am-InGaZnO₄, O atom (bonded to 1 In, 1 Ga and 1 Zn; 3.21 Å from the defect) at interstitial H (charge -1; as a hydroxyl; nearest metals Zn at 2.4 Å, Ga at 2.4 Å, Zn at 2.5 Å, In at 2.7 Å and In at 2.8 Å)
functional: r2SCAN
remark: not checked against measurements; a learned potential made the glass; metals trap two of the electrons, and in HSE06 such forms are almost never as stable as charge +1; without the cell's charged background, about 0.2 eV higher per unit of positive charge; with the core hole its sign may differ
ΔE_B(O 1s, initial state) with respect to the pristine-film O average: 0.46 eV
initial-state contribution to the O 1s binding energy shift, referenced to the same atom with no defect present: 0.39 eV

GaN with dual cation substitution by Be (16.7%) and Sn (16.7%) in the layered-hexagonal (h-BN-type) phase, layers held planar, stress-free, one quasi-random Ga32Be8Sn8N48 cell
functional: r²SCAN+rVV10
effective number of nearest neighbors of Ga: 3.4
mean bond length of gallium atoms: 1.926 Å
effective number of nearest neighbors of Be: 2.9
mean bond length of beryllium atoms: 1.734 Å
effective number of nearest neighbors of Sn: 4.1
mean bond length of tin atoms: 2.065 Å